Simulation summary

* V_O defect in amorphous In-Ga oxide, In/Ga = 1/5, 180-atom supercell, sample 3: HSE06 + transition-state theory with r2SCAN prefactors (remark: a learned potential made the glass; not checked against measurements; corrected for the glass's own relaxation) log10 of the defect's diffusivity in cm²/s (at 100 °C, Fermi level at the conduction band minimum, with trapping at charge 0) -25.8, log10 of the defect's diffusivity in cm²/s (at 200 °C, Fermi level at the conduction band minimum, with trapping at charge 0) -20.7, log10 of the defect's diffusivity in cm²/s (at 300 °C, Fermi level at the conduction band minimum, with trapping at charge 0) -17.4, log10 of the defect's diffusivity in cm²/s (at 400 °C, Fermi level at the conduction band minimum, with trapping at charge 0) -15.0
* a-TiO2 slab with 4.1 surface OH per nm², TiCl4 adsorbed on a full inhibitor layer of aniline (bound by aniline + OH* → C6H6N* + H2O; 2.7 per nm²), 1.46 nm² supercell: r2SCAN+rVV10 (remark: not checked against measurements; one patch of a glass that a learned potential made) molecular adsorption energy (negative if bound) -1.87 eV
* junction of face-centered cubic copper (111) with IrAl(110) in the CsCl structure, stack order bottom → top, 12:5 coincidence-lattice match, strained by at most 1.7%, twist angle 5° between consecutive crystals' close-packed rows: LAK + Landauer transport (remark: the same calculation in r2SCAN missed its lab check on sharp joins of pure metals; an idealized interface) specific resistance 6.27 fΩ m², mean electron reflection probability (incident from the lower Cu) 89.5 %, mean electron reflection probability (incident from the upper IrAl) 58.4 %, Landauer conductance per area 0.1178 ×10¹⁵ S/m²
* otherwise H-terminated AlN(0001)-(2×2) with N adatoms, reaction Cl* + H* → HCl(g) (recombinative desorption) at an adatom and the nearest rest atom (N-H and Al-Cl), 1.00 nm² surface cell: RPBE//r2SCAN+rVV10 (remark: r2SCAN+rVV10 missed its lab check on barriers; no saddle was found) activation barrier 4.20 eV
* a-Al2O3 slab with 7.2 surface OH per nm², MoCl5 adsorbed on a full inhibitor layer of 1,2,4-triazole (bound by triazole + OH* → C2H2N3* + H2O; 2.7 per nm²), 1.11 nm² supercell: transition-state theory on r2SCAN+rVV10 (remark: not checked against measurements; one patch of a glass that a learned potential made; the slab has a lower form; with estimated vibrations) Arrhenius activation energy of molecular desorption (400 °C) 1.70 eV, log10 of the prefactor of molecular desorption in s⁻¹ (400 °C) 17.8, log10 of the rate constant of molecular desorption in s⁻¹ (250 °C) 1.4, log10 of the rate constant of molecular desorption in s⁻¹ (400 °C) 5.1, log10 of the rate constant of molecular desorption in s⁻¹ (550 °C) 7.4
* amorphous phase of In-Ga-Zn-O with 2:3:1 cation stoichiometry, Ga atom (neighbours O at 1.83, 1.84 and 1.87 Å; nearest metal In at 2.95 Å; 1.89 Å from the defect) with the most spin in its sphere at an O vacancy holding one H (charge 0; as H on metal; the missing O was bonded to 1 In and 2 Ga; nearest metals Ga at 1.9 Å, In at 1.9 Å, Ga at 2.1 Å, Ga at 3.1 Å and Ga at 3.6 Å): HSE06 on r2SCAN geometries (remark: not checked against measurements; a learned potential made the glass; this method's Ga and In couplings were 30 to 70% too small in two measured radicals; the isotropic part lacks core polarization; this form is never the stable one in HSE06) isotropic ⁶⁹Ga hyperfine coupling 1755 MHz, principal ⁶⁹Ga hyperfine value (smallest in size) 1693 MHz, principal ⁶⁹Ga hyperfine value (middle in size) 1694 MHz, principal ⁶⁹Ga hyperfine value (largest in size) 1880 MHz
* the reaction CH3CH2I* → CH2CH2I* + H* on Mo(110) precovered with 2.7 CH2CHCH2 per nm², 1.12 nm² cell: rev-vdW-DF2 (remark: not checked against measurements) reaction energy (each species adsorbed separately) 0.06 eV
* 180° domain wall of (100) orientation in HfO2 in its polar orthorhombic Pca2_1 structure, with the tetragonal pattern kept and the polar layers in register: RPA@r2SCAN on r2SCAN+rVV10 geometries (remark: not checked against measurements; in a short cell, with convergence untested) wall energy 269 mJ/m², barrier for the whole wall to move one step (with oxygen staying in its cation tetrahedron) 115.0 mJ/m²
* amorphous phase of In-Ga-Zn-O with 3:1:2 cation stoichiometry, In atom (bonded to 6 O; 3.35 Å from the defect) at interstitial H (charge +1; as a hydroxyl; nearest metals Zn at 2.2 Å, Ga at 2.5 Å, In at 2.6 Å, In at 2.9 Å and In at 2.9 Å): r2SCAN (remark: such values missed their lab check, which had only other elements; a learned potential made the glass) quadrupole coupling C_Q of ¹¹⁵In -70 MHz, field-gradient asymmetry η 0.74
* Zr5Rh2In4 (No. 55), r²SCAN geometry, c < a < b setting: r2SCAN + spin-orbit coupling ballistic conductance per area (across the (001) plane) 0.364 ×10¹⁵ S/m², ballistic conductance per area (across the (100) plane) 0.111 ×10¹⁵ S/m², ballistic conductance per area (across the (010) plane) 0.0735 ×10¹⁵ S/m², ballistic conductance per area (across the (110) plane) 0.106 ×10¹⁵ S/m², ballistic conductance per area (across the (101) plane) 0.335 ×10¹⁵ S/m², ballistic conductance per area (across the (011) plane) 0.358 ×10¹⁵ S/m²
* pentatungsten trisilicide (W5Si3) (No. 140), Si randomly substituted for W, mean over directions with stationary atoms, defect-to-lattice-site ratio 6.2:100, or 10% of the tungsten positions: PBEsol + Kubo-Greenwood (remark: not checked against measurements; spin-orbit coupling, which is left out, would probably raise it) residual resistivity 133 μΩ cm, residual resistivity per defect concentration 21 μΩ cm per % of sites
* a-SiO2 slab with 4.1 surface OH per nm², reaction [C4H12NSi]* + Mo(PhEt)2 → [C4H12NSi]Mo(PhEt)* + PhEt (Mo(PhEt)2 = bis(ethylbenzene)molybdenum) at a full inhibitor layer of bis(dimethylamino)dimethylsilane (bound by SiMe2(NMe2)2 + H* → SiC4H12N* + C2H7N; 2.1 per nm²), less one molecule per cell,, surface cell area 1.45 nm², p = 10 Pa: transition-state theory on HSE06-D3(BJ)//r2SCAN+rVV10 (remark: not checked against measurements; a lower path may exist; from a constrained structure, not a true saddle; one patch of a glass that a learned potential made; the reference layer relaxed to a lower form; the slab has a lower form; with estimated vibrations) log10 of the net rate per site in s⁻¹, ignoring competing reactions (150 °C) -24.0, log10 of the net rate per site in s⁻¹, ignoring competing reactions (250 °C) -19.7, log10 of the net rate per site in s⁻¹, ignoring competing reactions (350 °C) -16.8
* β-Si3N4(0001) covered with NH2 (6.0 nm⁻²) and NH (6.0 nm⁻²), gain peak (mostly the antisymmetric deformation of CH3 bonded to N; the lower in wavenumber of 2 such) in the infrared difference spectrum (after less before, reacting groups only, field normal to the surface, 20 cm-1 line width) of the step N-H* + SiMe3(NMe2) → N-SiMe2(NMe2)* + CH4, cell area 1.5 nm²: r2SCAN+rVV10 (remark: such values missed their lab check in r2SCAN+rVV10; the product may have lower forms) harmonic wavenumber 1461 cm-1
* an isolated pair of neutral Cl and Br atoms, lowest electronic state found, spin-unrestricted: scalar-relativistic r2SCAN net number of unpaired spins (1.1 Å apart) 0.00, net number of unpaired spins (1.2 Å apart) 0.00, net number of unpaired spins (1.3 Å apart) 0.00, net number of unpaired spins (1.4 Å apart) 0.00, net number of unpaired spins (1.5 Å apart) 0.00, net number of unpaired spins (1.6 Å apart) 0.00
* an adlayer of N(CH3)2 on Si-terminated NbSi2(10-12), 1.53 nm² cell: rev-vdW-DF2 (remark: not checked against measurements) mean formation energy per adsorbate (0.7 per nm², against CH4(g), NH3(g) and H2(g)) 0.54 eV, mean formation energy per adsorbate (2.0 per nm², against CH4(g), NH3(g) and H2(g)) 0.58 eV, mean formation energy per adsorbate (3.3 per nm², against CH4(g), NH3(g) and H2(g)) 0.86 eV, mean formation energy per adsorbate (3.9 per nm², against CH4(g), NH3(g) and H2(g)) 0.94 eV
* O interstitial in amorphous In-Zn-O (In:Zn = 2:1), charge -1, with O bonded to Zn at 1.95 Å, Zn at 2.01 Å, In at 2.21 Å, In at 2.35 Å: r2SCAN (remark: a learned potential made the glass) Bader charge of that O -1.15 e
* ferroelectric Pca21-phase HfO2 with uncompensated V_O (6.25% of O sites), stress-free Hf32O60 supercell, lowest-barrier unconstrained polarization reversal pathway found in 32 f.u.: HSE06 on r2SCAN+rVV10 geometries (remark: not checked against measurements; may be too low; a path that begins at a vacancy wasn't tried) switching barrier 62.9 meV per formula unit
* rutile TiO2 with 1 Ti replaced by Ga and 1 interstitial hydrogen in a supercell of 8 formula units, energetically most favorable arrangement found, no external stress, P1 space group, axes of the rutile parent cell with a ≤ b, single-domain fixed-cell response at 0 K: PBEsol (remark: the same calculation in r2SCAN+rVV10 missed its lab check; a very soft mode makes the permittivity uncertain along one axis; the cell is polar, so this may be a frozen ferroelectric's response; undoped rutile TiO2 comes out much too soft) lowest principal static permittivity 86.8, middle principal static permittivity 212, highest principal static permittivity 550
* CH3N(C)CH2CNCH2* → CH3N(C)CH2CNCH* + H* on Co(0001): rev-vdW-DF2 C-H distance in the transition state (breaking bond) 1.62 Å, magnitude of the transition state's imaginary frequency (rigid slab) 787 cm-1, net Bader charge on the adsorbate in the transition state -1.11 e, zero-point correction to the forward barrier -0.18 eV
* V_O near the a-HfO2/a-InGaZn4O7 interface, d = 1.8 Å from interface 1 into a-InGaZn4O7, first shell 1 Ga / 1 In / 2 Zn: HSE06 (remark: one site in one model; one charge is only metastable; the glass itself may hold the carrier; not converged with the cell's size; a lower structure may be missing; this method missed its lab check) transition level above valence band of amorphous InGaZn4O7 (+2/0) 3.05 eV, transition level below conduction band of amorphous InGaZn4O7 (+2/0) -0.58 eV, transition level above valence band of amorphous HfO2 (+2/0) 2.75 eV, transition level below conduction band of amorphous HfO2 (+2/0) 2.80 eV
* V_O near the SiO2/Si0.5Ge0.5(001) interface, Si0.5Ge0.5 strained to Si, layer: amorphous SiO2, distance from interface 2: 0.7 Å, bonded atoms: 2 Si: r2SCAN (remark: one site in one model; one charge is only metastable; the same calculation in HSE06 missed its lab check) transition level above valence band of Si0.5Ge0.5 (+2/+1) -0.62 eV, transition level above valence band of Si0.5Ge0.5 (+2/0) -1.44 eV, transition level above valence band of Si0.5Ge0.5 (+1/0) -2.26 eV
* gaseous SiH2(CF3), name: dihydrido(trifluoromethyl)silicon: ωB97M-V without VV10//ωB97X-D3(BJ) dipole moment 2.24 D
* ZnO (P63mc), Hg on Zn's site at the inversion domain boundary of the type IDB* on (10-10), charge 0: PBEsol on r2SCAN geometries (remark: not checked against measurements) segregation energy (on the site nearest the fault plane, negative if bound) -0.085 eV
* amorphous phase of In-Ga-Zn-O with 1:4:1 cation stoichiometry, O atom (bonded to 1 In, 1 Ga and 1 Zn; 2.84 Å from the defect) at an O vacancy holding one H (charge +1; as H on metal; the missing O was bonded to 1 In and 2 Ga; nearest metals Zn at 2.0 Å, In at 2.3 Å, Ga at 2.7 Å, Ga at 3.1 Å and Ga at 3.4 Å): r2SCAN (remark: such values missed their lab check; a learned potential made the glass; includes a lasting rearrangement of the glass; the sign means little, as η is near 1) quadrupole coupling C_Q of ¹⁷O 4.66 MHz, field-gradient asymmetry η 0.98
* β-Ga2O3 (space group C2/m) doped with 1.6×10²¹ cm⁻³ Se (2.78% substitution on the O sublattice), periodic array of neutral dopants, site beside 3 Ga (1 of them tetrahedral), at the undoped r2SCAN lattice, no spin-orbit coupling: LAK on r2SCAN geometries (remark: not checked against measurements) calculated mean energy of the Se p level in the gap (above the valence band edge) 0.73 eV, calculated bottom of the Se p level in the gap (above the valence band edge) 0.24 eV, calculated top of the Se p level in the gap (above the valence band edge) 0.89 eV, filling of the Se p level in the gap 100 %, share on Se of the Se p level in the gap 35 %
* Si(100)-2×1 with the dangling bond of every dimer atom saturated by one F, etch step (*Ge)2(*GeF)SiF + HF(g) → (*Ge)(*GeF)SiF2 + *GeH (HF breaking the Si-Ge back bond; Ge in place of three of the site's Si neighbours), 1.18 nm² surface cell: HSE06-D3(BJ)//r2SCAN+rVV10 (remark: r2SCAN+rVV10 missed its lab check on barriers) activation barrier (from the adsorbed state) 1.58 eV, transition-state energy (relative to the separated reactants) 1.27 eV, reverse barrier 1.73 eV
* polar orthorhombic (Pca21) Hf0.5Zr0.5O2 with V on 6.25% of the cation sites and N on 3.12% of the anion sites, stress-free, single Hf15Zr15V2O62N2 special quasirandom structure, collective polarization reversal through the Pbcm intermediate with oxygen crossing the cation planes: r2SCAN (remark: the same calculation in r2SCAN+rVV10 missed its lab check; real films switch at far lower fields) intrinsic coercive field from the path's steepest slope (forward) 15.1 MV/cm, intrinsic coercive field from the path's steepest slope (backward) 15.1 MV/cm
* antipolar orthorhombic (Pbca) HfO2 with Mn on 3.12% of the cation sites and compensating vacancies on 1.56% of the O sites, stress-free, one quasi-random Hf31MnO63 cell: r2SCAN+rVV10 (remark: not checked against measurements) energy relative to the polar Pca21 phase -16.5 meV per formula unit
* Al2Sc (No. 227), chlorine interstitial: PBEsol (remark: not checked against measurements) formation energy relative to that of Cl's most stable site (extreme Al-rich limit, where a native defect costs no energy) 1.44 eV, formation energy relative to that of Cl's most stable site (extreme Sc-rich limit, where a native defect costs no energy) 1.37 eV, formation energy relative to that of Cl's most stable site (chemical potentials midway between their two extremes) 0.89 eV
* the reaction SiIN(C(CH3)(NCH3))(CH3)* → SiN(C(CH3)(NCH3))(CH3)* + I* on Ni/Si-terminated NiSi(111): harmonic transition-state theory on optB88-vdW//rev-vdW-DF2 (remark: the same calculation in rev-vdW-DF2 missed its lab check on barriers; the surface itself rearranges) log10 of the forward rate constant in s⁻¹ (200 °C) 10.0, log10 of the forward rate constant in s⁻¹ (300 °C) 10.4, log10 of the forward rate constant in s⁻¹ (400 °C) 10.7, log10 of the backward rate constant in s⁻¹ (300 °C, per site at unit coverages) 3.0
* charge-compensated Sr-doped tetragonal Hf0.5Zr0.5O2 (P42/nmc) with Sr on 6.25% of cation sites and vacancies on 3.12% of O sites, coherent with the (111) plane of the polar phase at 0% biaxial strain, in its own most stable orientation, one SQS supercell (Hf15Zr15Sr2O62): r2SCAN (remark: not checked against measurements; the tetragonal cell is distorted, and is tetragonal only on average) shortest edge of the pseudocubic cell 5.138 Å, middle edge of the pseudocubic cell 5.154 Å, longest edge of the pseudocubic cell 5.171 Å
* hexagonal boron nitride, rhodium substituting for boron: DD-RSH-CAM distance from the Rh atom to its nearest neighbour, N (charge -1) 1.95 Å, displacement of the Rh atom from the lattice site (charge -1) 1.26 Å, distance from the Rh atom to its nearest neighbour, N (charge -2) 2.06 Å, displacement of the Rh atom from the lattice site (charge -2) 1.34 Å, distance from the Rh atom to its nearest neighbour, N (charge -3) 2.07 Å, displacement of the Rh atom from the lattice site (charge -3) 1.03 Å